| crystal | space group | case | method | result |
|---|---|---|---|---|
| BiSbSe₂Te | - | ultrathin sheet, bilayer, 180° twist, Se on top of Sb | revPBE+D3(BJ) | bilayer binding energy 0.581 J m-2 |
| Sc2Ag4MgAl | P4/mmm | 1 + 1 superlattice | GGA-PBEsol | calculated density 6.676 g cm⁻³; average nearest-neighbor distance 2.836 Å; lattice parameter a 4.615 Å; c-axis lattice parameter 6.687 Å; average bond length from Al to its 8 closest atoms 2.822 Å; average bond length from Mg to its 8 closest atoms 2.878 Å |